First-principles data

r2SCAN+rVV10 shifted to the HSE06 gap gives Na$_{4}$PoS (space group I4$_{1}$/amd) a theoretical offset of the absorption onset above the band gap of 0.10 eV, an absorption threshold for vertical transitions at α = 10 μm⁻¹ of 3.40 eV, an α$_{dir}$(589 nm) of 0.00 per μm and a theoretical maximum power conversion efficiency of a 0.5 μm thick solar cell from direct absorption of 13.2 %.